## isolated Bi adatom at a close-packed step edge of V(110)
transition-state theory on r²SCAN+rVV10 with PBEsol's prefactor results
remark: this method missed its lab check on barriers; the search for paths was incomplete; the adatom is metastable, as it's lower once it enters or rearranges the surface
adatom jump rate per path on the terrace at 25 °C: 5.3e+07 s⁻¹
adatom jump rate per path on the terrace at 100 °C: 3.8e+08 s⁻¹
adatom jump rate per path on the terrace at 250 °C: 3.5e+09 s⁻¹
adatom jump rate per path on the terrace at 400 °C: 1.2e+10 s⁻¹

## gas-phase ligand-exchange reaction NbF5 + BBr3 → NbBrF4 + BBr2F
ωB97X-D3(BJ) results
length of the reacting Nb–F bond in the first reactant: 1.87 angstrom
MBO of the reacting Nb–F bond in reactant 1: 0.93
Hirshfeld charge q_Nb in reactant 1: 1.16 e
bond distance d(B–Br) (reactant 2, reacting bond): 1.89 angstrom
second-reactant Mayer bond order for the B–Br bond that undergoes reaction: 1.38
Hirshfeld charge at the B center of the second reactant: 0.09 e

## diamond (carbon), N_i center, in the q = -1 charge state
PBEsol (partly with r²SCAN force constants) + T-matrix results
remark: not checked against measurements; from a small supercell, whose images affect the defect strongly
lowest resonance frequency in phonon scattering from the phase shifts, including broad resonances: 9.7 THz

## In-Ga-Zn oxide (amorphous, 3:1:1 metal atomic ratio), In atom (bonded to 4 O; to 5 O without the defect; 3.49 Å from the defect) at an O vacancy holding two H (charge +2; as one H on metal and a hydroxyl; the missing O was bonded to 2 In and 1 Ga; nearest metals Ga at 1.7 Å, In at 2.3 Å, In at 2.9 Å, In at 3.3 Å and Zn at 3.4 Å)
r2SCAN meta-GGA results
remark: not checked against measurements; a learned potential made the glass; includes a lasting rearrangement of the glass; without the cell's charged background, about 0.2 eV higher per unit of positive charge; with the core hole its sign may differ
In 1s binding energy shift in the initial-state approximation, relative to the In mean in the pristine film: 0.60 eV
In 1s binding energy shift in the initial-state approximation, relative to the same atom without the defect: 0.12 eV

## rupture of the Si–N linkage upon HF2⁻ attack on SiF3–N(SiH3)2 (a molecular model of silicon nitride) in aqueous media, no additional explicit H2O molecules, 1 mol/L etchant, associative route
ωB97M-V/C-PCM//B3LYP-D4 results
remark: this method missed its lab check; the change with temperature is unreliable; with so few waters the barrier may be far off; ωB97M-V's Si-N barriers are far below those from measured etch rates
log10 of the per-bond transition state theory rate in s⁻¹ at 80 °C in 1 M etchant: 4.6

## amorphous CaMgSi2O6, reaction Mg-O + HF → Mg-F + H-O of one molecule with one Mg-O bond, at one 1.92 Å bond picked for a low transition state, with the attacked Mg bonded to 5 O, and the leaving O to 1 Si, 1 Mg and 1 Ca at angles of 119° and 131° to the bond
PBE0-D3(BJ) on r²SCAN+rVV10 geometries results
remark: a learned potential made the glass
theoretical E_g(Γ) before the molecule arrives: 6.59 eV

## β-Ga2O3 (C2/m), Ca on Ga's site next to interstitial Ga, charge +1, spin 1/2, on the Ga site with 6 O at a mean 2.00 Å, about C1 symmetry
DD-PBE0 on HSE06 geometries results
remark: this charge is never the stable one
total calcium spin population: 0.00 electrons
total gallium spin population: 0.51 electrons
total oxygen spin population: 0.49 electrons

## fcc Cu Σ5(210)[001] symmetric tilt grain boundary with substitutional Se, GB area per Se atom 0.14 nm², pulled perpendicular to the GB at 0 K with Poisson contraction suppressed, GBs spaced 12 Å apart in a 30-site bicrystal of minimum transverse size 3.6 Å, strain referred to the length L_0 of the pure bicrystal
r2SCAN meta-GGA results
remark: a rearranged structure's, as it gave way in part first, so it may depend much on the loading steps
interatomic distance of the Cu-Cu pair the load elongates most, at the ideal strength point: 5.42 angstrom
largest empty-sphere radius at the maximum stress, measured to nuclear centers: 2.4 angstrom
peak sideways sliding between neighbouring atoms at σ_max: 2.5 angstrom

## interstitial O near the orthorhombic HfO2(100)/amorphous SiO2 interface, distance to interface 1 = 4.8 Å, in a-SiO2, CN(Si) = 2 at q = 0, CN(Si) = 2 at q = -2
r2SCAN meta-GGA results
remark: one site in one model; the defect moves or rebonds away from this site; its depth differs with its charge; the same calculation in HSE06 missed its lab check
U_eff (q = -1): -0.44 eV

## electron-induced heterolytic cleavage FeF(CO)3 → Fe(CO)3⁺ + F⁻ in the gas phase
CCSD(T)//ωB97X-D3(BJ) results
remark: not checked against measurements; some of this molecule's thresholds have a large triples correction; a ground state's spin is unsure
thermochemical threshold E_th(0 K): 8.28 eV

## TiAl (P4/mmm), L10 structure, in shear on (111) along [1-10], other stresses relaxed
r2SCAN meta-GGA results
remark: run without spin, though a magnetic state lies lower at the highest stress
d(Ti–Al) of the most stretched bond at shear strain γ = 0%: 2.842 angstrom
d(Ti–Al) of the most stretched bond at shear strain γ = 1.4%: 2.856 angstrom
d(Ti–Al) of the most stretched bond at shear strain γ = 3.5%: 2.880 angstrom
d(Ti–Al) of the most stretched bond at shear strain γ = 7%: 2.922 angstrom
d(Ti–Al) of the most stretched bond at shear strain γ = 10.5%: 2.969 angstrom
d(Ti–Al) of the most stretched bond at shear strain γ = 14%: 3.021 angstrom

## interstitial H near the interface of GeO2 on Ge(001), 0.3 Å into the amorphous GeO2 from interface 2, bonded to 1 O at charge +1, bonded to 1 Ge at charge -1
TASK results
remark: one site in one model; a metastable level in HSE06; its rebonding leaves an atom further out short of a bond; the same calculation in HSE06 missed its lab check
0/-1 CTL with respect to the VBM of Ge: 0.36 eV

## clean β-Si3N4(0001) slab, C atom (in C3H7O; bonded to 3 H and C; C-C 1.52 Å) of reacted iPrOH (split into C3H7O (on Si) and H (on N)), surface coverage 0.67 nm⁻²
PBEsol ΔSCF on r²SCAN+rVV10 geometries results
remark: its lab check passed, but had no case like this; the surface is metastable, as it has a lower form; other products may be lower
C 1s BE (vs. E_vac of the adsorbate-free surface, one-point calibration to experiment): 290.10 eV

## inward diffusion of S at the Si/Ti-terminated C54-TiSi2(131) surface, axes a < b < c, 1.4 S atoms/nm², from its most stable site on the surface to that 2.15 to 4.3 Å deep
RPBE on rescaled rev-vdW-DF2 geometries results
remark: not checked against measurements; the saddle leads to a state with a displaced host atom
overall activation barrier E_a (not ZPE-corrected): 5.23 eV

## transition state of the gas-phase abstraction Rh(acac)(cod) + CH3 → Rh(CH3C(O)CHC(CH2)O)(cod) + CH4, doublet path; acac: acetylacetonate, cod: 1,5-cyclooctadiene
ωB97X-D3(BJ) results
absolute frequency of the imaginary mode: 1657 cm-1
overall charge on the first reactant's atoms by Hirshfeld (stockholder) partitioning: -0.02 e
net spin population on the first reactant fragment: 0.46

## zinc-blende aluminum arsenide, O_As-Si_Al complex, charge 0, C3v symmetry, atom: the defect's O, with 3 Al as neighbours
r2SCAN meta-GGA results
largest principal self-force constant with all other atoms frozen: 11.8 eV/Å²
on-site force constant along the intermediate principal axis (all other atoms fixed): 11.8 eV/Å²
minimum principal value of the onsite force-constant tensor Φ_ii (all other atoms clamped): 5.65 eV/Å²